PdAu2Cu2Zn2 (001) (C2/m, no. 12), 12.5 Å thick layer by PBEsol (remark: doubtful) -> electronic DOS in a window of about ±0.2 eV centered on the Fermi energy 0.309 states/eV per atom
Ir4InSe8 (I-4m2, no. 119), Pt_Ir center, 1-in-8 replacement by optB88-vdW -> electronic DOS in a window of about ±0.4 eV centered on the Fermi energy 0.437 states/eV per atom